DFT results

Compound	Symmetry	Case	Method	Remark	VBM depth below vacuum (semi-local functional) [eV]	Semilocal electron affinity χ = E_vac − EC [eV]
HgZn2(SH)S2Cl	P2_1/m	(001) facet	r2SCAN+rVV10	about 1.1 eV less on a face of like energy	6.92	5.01
barium hafnium nitride (BaHfN2)	P4/nmm	(100) facet	r2SCAN+rVV10	-	2.99	1.37
CsAl3Sb2Te2	I-4m2	(001) facet	r2SCAN+rVV10	-	1.60	0.18
Cs2K2MgIn2As4	Pccm	(100) facet	r2SCAN+rVV10	-	2.47	1.29